Calculated properties

| formula | functional | remark | result |
|---|---|---|---|
| fcc Co(100) on Cs$_2$P$_3$(001) | r2SCAN+rVV10 | this method failed a lab check: work of separation | work of separation (WoS) 0.374 J/m2 |
| BaAgSb(10$\bar{1}$2)/Ba$_3$P$_{14}$(10$\bar{1}$) | r2SCAN+rVV10 with HSE06 band edges | - | hole barrier from the film into the substrate 1.93 eV; electron barrier from the substrate into the film -0.154 eV |
| P63/mmc Mg(0001) on Pm-3m YMg(110) | r2SCAN+rVV10 | - | work of separation (WoS) 1.64 J/m2; d$_{min}$ (film–substrate) 2.93 Å; work function of the film minus that of the substrate 0.0928 eV |
| ZnTe(110)/Ca$_2$SiO$_4$(100) | r2SCAN+rVV10 with HSE06 band edges | - | hole barrier from the film into the substrate 2.31 eV; electron barrier from the substrate into the film -1.59 eV |